Simulation summary

compound	space group	case	method	remark	result
Rh (rhodium)	Fm-3m	cleavage fracture on a (111) plane decorated with W_Rh substitutional defects, 4.0 W atoms/nm² (1 per 4 primitive surface cells), charge-neutral supercell, cleaved between atomic layers 2.19 Å apart	DFT (r2SCAN)	r2SCAN probably overstates the clean faces' magnetism	rigid separation energy in the large-separation limit 5.089 J/m²
surface reaction Al(N(CH3)2)2(acac)(ads) → Al(N(CH3)2)2(ads) + acac(ads) on Al/Ru-terminated RuAl(110)	-	acac: acetylacetonate	rev-vdW-DF2	this method missed its lab check	energy barrier for the surface reaction from the adsorbed initial state 0.69 eV; transition-state level on the energy profile, with the gas-phase reactant as zero -2.27 eV
reaction TiBr* → Ti* + Br* on Si/Ti-terminated C54-TiSi2(131) (axes a < b < c)	-	-	harmonic transition-state theory on r²SCAN+rVV10//rev-vdW-DF2	the same calculation in rev-vdW-DF2 missed its lab check on barriers	log₁₀ of the forward rate constant kf (s⁻¹) at 200 °C 3.9; log₁₀ of the forward rate constant kf (s⁻¹) at 300 °C 5.3; log₁₀ of the forward rate constant kf (s⁻¹) at 400 °C 6.4; log10 of the reverse rate constant in s⁻¹ at 300 °C, per site at unit coverages 11.5
hydroxylated monoclinic ZrO2 (001) facet with 7.5 μ-OH groups per nm²	-	surface O atom (bonded to 2 Zr, and to Hf of the adsorbate; level with the adsorbate-free surface's top heavy atom; one of 2 alike) beside reacted Hf(NMe2)4 (turned into C8H26HfN4 (with H2 from the slab, on O)), 0.93 nm⁻² coverage	PBEsol ΔSCF on r²SCAN+rVV10 geometries	its lab check passed, but had no case like this; other products may be lower	binding energy Eb of the oxygen 1s level with respect to the vacuum level of the surface without adsorbates (calibrated to one measured line) 534.68 eV; O 1s binding energy shift relative to the substrate peak -0.45 eV
hydroxylated α-cristobalite SiO2(101) (single silanols, 4.9 OH/nm²)	-	reaction O-AlMe(OiPr)* + H2 → O-AlH(OiPr)* + CH4 (co-reactant's ligand exchange; following O-H* + AlMe2(OiPr) → O-AlMe(OiPr)* + CH4; the grafted Al is bonded to one O and one OH of the surface), lateral cell size 1.63 nm²	r²SCAN+rVV10	charges from the smooth valence density	Bader charge on the reacting Al atom in the transition state 2.47 e; Bader charge on the reacting C atom in the transition state -0.42 e
splitting of surface-bound Si3H8 into adsorbed SiH3SiHSiH3 and one hydrogen adatom on the silicon-terminated (112) face of tetragonal MoSi2 precovered with 6.5 bromine atoms per square nanometer	-	lateral cell area: 1.24 nm²	r²SCAN+rVV10//rev-vdW-DF2	the same calculation in rev-vdW-DF2 missed its lab check on clean surfaces' barriers; the layer has a lower arrangement that the search missed; the surface itself rearranges; the layer rearranges into a higher form than its reference, and a lower one may exist	transition-state level on the energy profile, with the gas-phase reactant as zero 0.74 eV; transition-state destabilization relative to the clean surface, both energies referenced to the gas (positive = less stable) 0.94 eV
a-SiO_x with x = 1.75 (simulation cell: Si40O70)	-	reaction Si-O + HBr → Si-Br + H-O of one molecule with one Si-O bond, at one Si–O bond (1.65 Å) chosen for its low-lying transition state, where the attacked Si has 3 O and 1 Si neighbors and the leaving O has 2 Si neighbors and a bond angle of 135°	PBE0-D3(BJ) on r²SCAN+rVV10 geometries	the glass is a bond-switching model	computed Γ-point band gap of the cell before the molecule is introduced 6.54 eV; computed cell bandgap at the Γ point with the molecule adjacent, prior to reaction 6.54 eV; computed band gap Eg at Γ for the transition structure 6.32 eV; computed Γ-point band gap of the product supercell 6.60 eV
AlN (P63mc) at a doping level of 1.3×10²¹ cm⁻³ (2.78% substitution of Al by Pb)	-	non-SOC calculation, ordered array of neutral impurities, host at its undoped r2SCAN lattice constants	LAK on r²SCAN geometries	not checked against measurements	computed mean energy of the minority-spin Pb s level in the gap (above the valence band edge) 3.76 eV; computed bottom of the minority-spin Pb s level in the gap (above the valence band edge) 3.59 eV; computed top of the minority-spin Pb s level in the gap (above the valence band edge) 3.85 eV; filling of the minority-spin Pb s level in the gap 0.0 %; share on Pb of the minority-spin Pb s level in the gap 36 %
Mg on the Hf site of an amorphous HfO2 film stacked between Ru(0001) electrodes	-	2.9 Å from the terminating plane of the electrode at interface 1, local bonding 5 O + 3 Ru, density per area 10.5×10¹³ cm⁻²	hybrid DFT (HSE06)	one site in one model; includes a wider rearrangement of the stack; run without spin; a hybrid's energy for a metal is a doubtful reference; not checked against measurements	defect formation energy with EF at the electrode Fermi level, relative to bulk hcp Mg and hcp Hf 2.21 eV
near-interface V_O for SiO2 on polar 4H-SiC faces, model 3	-	3.8 Å inside the amorphous SiO2 layer from interface 1, which it forms with the Si face ((0001)) of 4H-SiC, at a site with 2 bonds to Si	DFT (r2SCAN)	one site in one model; includes a wider rearrangement of the stack; the carrier is trapped on other atoms nearby; its rebonding leaves an atom further out short of a bond; not converged with the cell's size; the same calculation in HSE06 missed its lab check	effective U for charge state +1 -0.97 eV
amorphous In-Zn oxide (In:Zn = 1:3)	-	O atom (bonded to 2 In and 1 Zn; to 2 In and 2 Zn without the defect; 2.19 Å from the defect) at an O vacancy (charge +2; the missing O was bonded to 2 In and 2 Zn; nearest metals In at 2.4 Å, In at 2.5 Å, Zn at 2.5 Å, Zn at 2.9 Å and Zn at 2.9 Å)	DFT (r2SCAN)	not checked against measurements; a learned potential made the glass; without the cell's charged background, about 0.2 eV higher per unit of positive charge; with the core hole its sign may differ	O 1s XPS binding energy shift (initial-state approximation) referenced to the mean of all O sites in the defect-free film 0.28 eV; ΔEB(O 1s, initial state) with respect to the same site in the defect-free cell 0.02 eV
amorphous GeSe2	-	reaction Ge-Se + HF → Ge-F + H-Se of one molecule with one Ge-Se bond, at the bond with the lowest transition state found	r²SCAN+rVV10	barely checked against measurements; a learned potential made the glass; probably about 0.2 eV too low, to judge by coupled cluster on molecules	energy barrier relative to the most stable pre-reaction complex at the bond 0.50 eV
[TaO(H2SiO4)(OH)3(H2O)]²⁻ dianion in the aqueous phase	-	octahedral, singlet, ligand bound by 1 O, protonated at O ×2; ligand, in any protonation state: silicate	B3LYP-D4/C-PCM with 12 explicit outer waters	-	dav(Ta–O_ligand) 2.016 Å; average Ta–O(oxo) bond length 1.790 Å; mean Ta–OH bond distance 2.026 Å; mean Ta–O(H2O) bond length 2.434 Å; number of hydrogen bonds donated to outer-sphere water molecules 3; number of hydrogen bonds donated to the solute by outer-shell water molecules 9
hydroxylated α-Al2O3(0001) with 15.3 bridging OH per nm²	-	reaction O-H* + Ge(OEt)4 → O-Ge(OEt)3* + EtOH (first ligand exchange), lateral cell size 1.37 nm²	r²SCAN+rVV10	-	difference in surface-normal dipole per cell, reacted surface without any gaseous product minus the step's starting surface (positive towards the vacuum) 0.17 e Å
the transition state of the gas-phase protolysis Si(CH3)4 + CH3CH2OH → Si(CH3)3(OCH2CH3) + CH4	-	singlet path	ωB97X-D3(BJ)	-	magnitude of the imaginary vibrational frequency 819 cm^-1; sum of Hirshfeld charges on the atoms of the first reactant -0.14 e
reconstruction of clean monoclinic HfO2(001) in which 2 Br were then put in place of O at 2.8 per nm²	-	recoil ejection of HfBr from the surface, HfBr kicked collectively along the outward normal, 3 Hf–O + 1 Hf–Br bonds to the surface, Hf depth 2.47 Å below the top atom, cell area 1.06 nm², 0 K	r²SCAN molecular dynamics	not checked against measurements; may be off, as the trajectory didn't conserve energy well; a weaker kick sends it skimming sideways, and might free it in the end; the threshold for a recoil of one of its atoms alone could be quite different	critical recoil energy for the Hf to be ejected as HfBr2O 14.4 eV
zincblende gallium arsenide	F-43m	Zn incorporated on the Ga sublattice paired with the H interstitial (Zn_{Ga}–H_{i}), charge 0, atom: As with 1 Zn at 2.38 Å and 3 Ga at 2.44 Å, 2.4 Å from the defect	r²SCAN ΔSCF	such values missed their lab check; one k-point can split like atoms by about 0.3 eV	ΔBE(As 3d) vs. defect-free bulk -0.20 eV; initial-state component of the arsenic 3d XPS chemical shift, referenced to the defect-free host -0.23 eV; final-state contribution to the As 3d core-level shift relative to the perfect crystal 0.03 eV
S diffusion along the Σ11 (332)[1-10] symmetric tilt grain boundary in fcc Cu	-	-	DFT (PBEsol)	the same calculation in r2SCAN missed its lab check	sum of migration energy along [1-10] and any defect formation energy 0.65 eV; sum of migration energy along [11-3] and any defect formation energy 1.41 eV; minimum activation energy over directions, referenced to bulk diffusion -0.96 eV; Qgb − Qv + E_seg (minimum over directions, E_seg < 0 for segregation) -1.59 eV
amorphous phase of Zr2Al2O7	-	one triplet O2 molecule	rev-vdW-DF2 on r²SCAN+rVV10 geometries	not checked against measurements; a learned potential made the glass; the search can miss sites where the gas takes an electron or reacts; in some cells the gas is partly an ion, which semilocal DFT favours, or some of the gas's spin passes to the glass	solution energy at the most stable site (relative to the free gas, negative if bound, median of 5 cells) 0.88 eV
initially clean Ir(100) after adsorption of 3.4 Br atoms per nm²	-	A = 1.18 nm² per surface cell	r²SCAN+rVV10	this method missed its lab check on level shifts	work function 5.08 eV; work function shift with respect to the unmodified surface -0.65 eV
Mo3Al	Pm-3n	free-standing 0.81 nm diameter [110] nanowire, 24 atoms per repeat, as Al6Mo18	DFT (r2SCAN)	magnetic here, unlike the bulk, perhaps spuriously	mean bond-length relaxation (d_relaxed − d_ideal)/d_ideal from the ideal cut -2.6 %; greatest width of the nanowire between atomic centres 7.2 Å
hexagonal lanthanum oxide	P-3m1	Fe incorporated on the La sublattice (FeLa), total spin moment of 6 μB in the +3 charge state and 7 μB in the +2 charge state, with a metastable structure in the +3 charge state	hybrid DFT (HSE06)	the same atoms are lower as another defect; may be a broken-symmetry spin state; from an extrapolated curve; such values missed their lab check	relaxation energy in charge state +3, from the equilibrium geometry of charge state +2 0.94 eV; dimensionless Huang–Rhys coupling constant S for the defect relaxing in charge state +3 from its charge +2 geometry 33
transition state of the gas-phase ligand exchange MoH2(EtCp)2 + AlH3 → MoH3(EtCp) + AlH2(EtCp)	-	singlet channel, step 1 out of 2	ωB97X-D3(BJ)	-	magnitude of the imaginary vibrational frequency 378 cm^-1; Mo···Al separation in the additional bonding contact between the reactants 3.07 Å; Mayer bond order of the additional Mo–Al bond between the two reactants 0.22; sum of Hirshfeld charges on the atoms of the first reactant 0.25 e
substitutional chlorine impurity (Cl_O) in amorphous InGaZnO4	-	oxygen site, original nearest neighbors: Zn 1.91 Å, In 2.16 Å, In 2.16 Å, In 2.29 Å	hybrid DFT (HSE06)	a learned potential made the glass; not checked against measurements; one site in one model	O vacancy filling energy relative to ½Cl2 (q = 0 empty, q = +1 filled, EF at the CBM, negative if exothermic) -1.22 eV; O vacancy filling energy relative to ½Cl2 (q = +2 empty, q = +1 filled, EF at the CBM, negative if exothermic) -2.16 eV
Ti-substituted Pbca Hf0.75Zr0.25O2 (antipolar orthorhombic), Ti/(all cations) = 6.25%	-	cell and ions relaxed to zero stress, single Hf23Zr7Ti2O64 SQS cell	r²SCAN+rVV10	-	ECN(O) 3.4; average bond length of O 2.126 Å
near-interface Ga vacancy, Al2O3 on (110) In0.5Ga0.5As	-	9.1 Å into In0.5Ga0.5As from interface 2, lower (110) face of In0.5Ga0.5As against Al2O3, site bonded to 4 As	hybrid DFT (HSE06)	one site in one model; shallow levels aren't counted; the defect moves or rebonds away from this site	stable charge state q at EF = EV (In0.5Ga0.5As) 1 e; q(EF = E_CBM), In0.5Ga0.5As -3 e
wurtzite Al0.75Sc0.25N with Hf on 6.25% of the cation sites and compensating vacancies on 2.08% of the cation sites	-	(0001) film at -3% biaxial strain, one quasi-random Al32Sc12Hf3N48 cell, uniform polarization reversal through the layered hexagonal structure	DFT (LDA)	the same calculation in r2SCAN+rVV10 missed its lab check; real films switch at far lower fields	Ec,int from the path's maximum slope, forward direction 29.0 MV/cm; intrinsic Ec from the steepest slope of the path (backward) 29.0 MV/cm
bixbyite In2O3	Ia-3	N on O's site next to Ti on In's site, in its lowest form at each charge	hybrid DFT (HSE06)	not checked against measurements	lowest principal elastic dipole moment at charge +2 and EF = Ev (positive sign: defect expands the lattice) -6.2 eV; P2 (principal elastic dipole components ordered P1 ≤ P2 ≤ P3, positive = expansive), q = +2, EF = E_VBM -2.5 eV; P1 in the +2 charge state for EF = Ev (elastic dipole principal values ordered P1 ≥ P2 ≥ P3, positive for dilatation of the crystal) 0.0 eV
Ti(N(CH3)2)2Cl2 adsorbed on Al-terminated γ-TiAl(110) precovered with 17.5 Al per nm²	-	1.37 nm² cell	r²SCAN+rVV10//rev-vdW-DF2	the same calculation in rev-vdW-DF2 missed its lab check on clean surfaces; the energy of spin polarization is rev-vdW-DF2's; the slab's lower magnetic state isn't used	E_ads (negative if bound) -1.87 eV; weakening of adsorption relative to the clean surface (positive if weaker) 0.64 eV
otherwise hydrogen-terminated AlN(0001) 2×2 surface with nitrogen adatoms	-	reaction C2H5* + H* → C2H6(g) (recombinative desorption) at an adatom and the nearest rest atom (N-C2H5 and Al-H), lateral cell area of 1.00 nm²	transition-state theory on HSE06-D3(BJ)//r²SCAN+rVV10	r2SCAN+rVV10 missed its lab check on barriers; a lower path may exist	base-10 logarithm of the barrier-crossing rate constant in s⁻¹ at 1100 °C 0.8; base-10 logarithm of the barrier-crossing rate constant in s⁻¹ at 1350 °C 3.2; base-10 logarithm of the barrier-crossing rate constant in s⁻¹ at 1600 °C 4.9
vacancy-compensated Nd-doped Pca2₁ HfO2, Nd on 6.25% of cation sites and vacancies on 1.56% of O sites	-	on a (111) polar-phase template at +2% epitaxial strain, in its own energetically favored orientation, one Hf30Nd2O63 quasirandom configuration	r²SCAN+rVV10	-	volume per cation site 34.44 Å³; mean in-plane stress (tensile positive) 6.4 GPa
host Si-O bond close to the interface of an amorphous Al2O3 film on amorphous SiO2	-	0.4 Å into the amorphous Al2O3 from interface 1, total charge 0, reaction: among the atoms of Si-O + a free H atom, a step that breaks Al-O, Al-O and Al-O and forms Al-O and O-H	HISS	one path at one site in one model; a more direct path may be much lower; not checked against measurements	energy of the TS with respect to the neutral site alone and an isolated hydrogen atom 2.04 eV